## Al5Ni2(11-20) (R-3m), 5.6 Å thick
LDA results
work function: 4.44 eV

## L12 NiFe3(111), 4.0 Å thick
PBEsol results
work function: 4.97 eV

## ordered MnSe0.75Te0.25 (Amm2), atomically thin sheet, 1 monolayer
PBE+D3(BJ) results
remark: doubtful
work function: 4.17 eV

## Hf6C5(110) (C2/m), 9.4 Å thick
PBE results
work function: 2.91 eV

## titanium monosilicide(010) (Cmmm), 4.2 Å thick
WC results
work function: 3.64 eV

## Ge3C(100) (P-4m2), 9.1 Å thick
PBEsol results
work function: 4.60 eV

## MnFe2CoNi2 (P2/m), (001) surface, 6.1 Å film
PBE results
work function: 4.79 eV

## Cu3Ni(11-20) (R-3m), 6.2 Å thick
LDA results
work function: 4.83 eV